Compound, Space group, Functional, Orbital moment of the most magnetic atom in PBEsol [μB]
L10 FePt, P4/mmm, PBEsol with spin-orbit coupling in second variation, 0.065